First-principles data

At the HSE06 hybrid DFT level, an Ar interstitial (Ar_i) in beta-Ga2O3 shows a shortest Ar–O bond length, q = 0 of 2.29 Å. According to r2SCAN meta-GGA, interstitial Ar in ZrSiO4 (space group I41/amd) (remark: this charge state isn't settled) has a shortest Ar–O bond length, q = -1 of 2.36 Å and a shortest Ar–O bond length, q = -2 of 2.37 Å. At the r2SCAN meta-GGA level, interstitial Ar in rhombohedral BaTiO3 (space group R3m) (remark: the guest may have taken a host atom's site) shows a shortest Ar–O bond length, q = +3 of 2.36 Å, a shortest Ar–O bond length, q = +2 of 2.31 Å and a shortest Ar–Ti bond length, q = 0 of 2.42 Å. At the DD-RSH-CAM level, an Ar interstitial (Ar_i) in cubic In2O3 (remark: this charge state isn't settled) shows a shortest Ar–O bond length, q = +3 of 2.44 Å, a shortest Ar–O bond length, q = +1 of 2.48 Å and a shortest Ar–O bond length, q = 0 of 2.52 Å. According to DD-RSH-CAM, an Ar interstitial (Ar_i) in monoclinic HfO2 (remark: this charge state isn't settled) has a shortest Ar–O bond length, q = -2 of 2.37 Å. At the HSE06 hybrid DFT level, an Ar interstitial (Ar_i) in hexagonal La2O3 shows a shortest Ar–O bond length, q = 0 of 2.57 Å.